Calculated properties

When Rb<sub>2</sub>AgInI<sub>6</sub> (P2<sub>1</sub>/c) is calculated with r2SCAN+rVV10, the net magnetic moment is 0.00 μB per atom.